1. amorphous In-Ga-Zn oxide (In:Ga:Zn = 2:1:1), O atom (bonded to 1 In and 2 Ga; 2.69 Å from the defect) at an O vacancy holding two H (charge +2; as one H on metal and a hydroxyl; the missing O was bonded to 3 In; nearest metals In at 1.9 Å, In at 2.1 Å, In at 2.3 Å, In at 3.1 Å and Ga at 3.3 Å): LAK on r2SCAN geometries (remark: such values missed their lab check; a learned potential made the glass) ¹⁷O quadrupole coupling C_Q (eQV_zz/h) 3.18 MHz